Calculated properties

Compound  System  Functional  Remark  Diffusion cross-section Q⁽¹⁾ at E = 100 eV [Å²]  Diffusion cross-section Q⁽¹⁾ at E = 300 eV [Å²]  Diffusion cross-section Q⁽¹⁾ at E = 1000 eV [Å²]  Diffusion cross-section Q⁽¹⁾ at E = 3000 eV [Å²]
pair of neutral Ga and Ba atoms in vacuum  energy: CM frame, scattering: classical, potential: repulsive part, state: lowest found  scalar-relativistic ωB97M-V  not checked against measurements  4.95  3.02  1.68  0.881